With ωB97X-D3(BJ), we obtain for the transition state for the gas-phase silylation reaction Al(CH₃)₂Cl + Si₂Cl₆ → Al(SiCl₃)(CH₃)₂ + SiCl₄ (S = 0 pathway) a Al-Cl distance (breaking bond) of 2.47 Å, a Al-Cl Mayer bond order (breaking bond) of 0.39, a Si-Si distance (breaking bond) of 2.69 Å, a Si-Si Mayer bond order (breaking bond) of 0.56, a Al-Si distance (forming bond) of 2.72 Å and a Al-Si Mayer bond order (forming bond) of 0.24.